Computed values

formula  case  functional  remark  result
gas-phase ligand exchange Cu(dmap)2 + AlH3 → CuH(dmap) + AlH2(dmap)  dmap: 1-dimethylamino-2-propoxide  r²SCAN-D4//ωB97X-D3(BJ)  not checked against measurements; the saddle lies below the separated products  ΔH‡(298 K) relative to separated reactants on the doublet surface -180.1 kJ/mol
gas-phase protolysis Rh(acac)3 + CH3OH → Rh(CH3O)(acac)2 + Hacac  Hacac: acetylacetone (enol), acac: acetylacetonate  r²SCAN-D4//ωB97X-D3(BJ)  the same calculation in ωB97M-V missed its lab check on activation energies; the saddle lies below the separated products  enthalpic barrier at 298 K from infinitely separated reactants along the singlet reaction path 64.2 kJ/mol
gas-phase reaction Se(NEt2)2 → SeH(NEt2) + EtN=CHMe  -  CCSD(T)//PBE0-D3(BJ)  not checked against measurements  enthalpy of activation at 298 K (one step) 194.7 kJ/mol
gas-phase reaction AlH2(OH) → AlH + H2O  -  ωB97M-V//PBE0-D3(BJ)  not checked against measurements  enthalpy of activation at 298 K (one step) 307.0 kJ/mol; ΔG^‡ for one step at 298 K, 1 bar 304 kJ/mol; ΔG^‡ for one step at 500 K, 1 bar 303 kJ/mol; ΔG^‡ for one step at 700 K, 1 bar 301 kJ/mol
gas-phase reaction Al(CH3CH(CH2)CH3)2(Me-amd) → Al(CH3CH(CH2)CH2)(Me-amd) + CH3CH(CH3)CH3  Me-amd: N,N'-dimethylacetamidinate  RPBE//PBE0-D3(BJ)  the same calculation in ωB97M-V missed its lab check on main-group barriers  activation enthalpy at 298 K (one step) 216.3 kJ/mol
homogeneous gas reaction InCl$_3$ + SiH$_3$ → InCl$_2$ + SiH$_3$Cl (abstraction route)  -  CCSD(T)//ωB97X-D3(BJ)  the same calculation in ωB97M-V missed its lab check on activation energies; its basis overbinds saddles with such heavy atoms, so the barrier is probably too low  ΔH‡(298 K) relative to separated reactants on the doublet surface -21.3 kJ/mol
gas-phase reaction SeF2 + NH3 → SeF(NH2) + HF  -  CCSD(T)//PBE0-D3(BJ)  not checked against measurements; the barrier from the reactants' complex may be much higher  enthalpy of activation, ΔH‡, at T = 298 K for a single step, with separated reactants as the zero of enthalpy 98.7 kJ/mol
gas-phase reaction BH2(OiPr) → BH2(OH) + propene  -  ωB97M(2)//PBE0-D3(BJ)  not checked against measurements  enthalpy of activation at 298 K (one step) 255.6 kJ/mol